DFT (r2SCAN) predicts that a Ga atom (bonded to 4 O; 3.43 Å from the defect) (the lower in shift of 2 such) at an O vacancy holding one H (charge -1; as H on metal; the missing O was bonded to 4 Ga; nearest metals Ga at 1.2 Å, Ga at 1.5 Å, Ga at 3.2 Å, Ga at 3.4 Å and Ga at 3.4 Å) in amorphous Ga₂O₃ (remark: not checked against measurements; a learned potential made the glass; metals trap two of the electrons, and in HSE06 such forms are almost never as stable as charge +1; without the cell's charged background, about 0.2 eV higher per unit of positive charge; with the core hole its sign may differ) has an initial-state Ga 1s core-level binding energy shift relative to the Ga average in the defect-free film of 0.06 eV and a Ga 1s binding energy shift in the initial-state approximation, relative to the same atom without the defect of -0.12 eV.